amorphous HfO2 with 6.7 OH per nm², reaction [C2H2N3]* + HfCp(NMe2)3 → NMe2* + [C2H2N3]Hf(C5H5)(NMe2)2* (HfCp(NMe2)3 = (cyclopentadienyl)tris(dimethylamido)hafnium) at a full inhibitor layer of 1,2,4-triazole (bound by triazole + OH* → C2H2N3* + H2O; 4.2 per nm²), 1.19 nm² cell, gas at 10 Pa | transition-state theory on rev-vdW-DF2//r²SCAN+rVV10 (remark: not checked against measurements; an unconfirmed saddle; one patch of a glass that a learned potential made; the product can fall back, so it assumes a further step that takes 1 s; with estimated vibrations) | log10 of the site-normalized net reaction rate in s⁻¹ at 150 °C, with competing channels neglected -22.7 | log10 of the site-normalized net reaction rate in s⁻¹ at 250 °C, with competing channels neglected -19.7 | log10 of the site-normalized net reaction rate in s⁻¹ at 350 °C, with competing channels neglected -18.0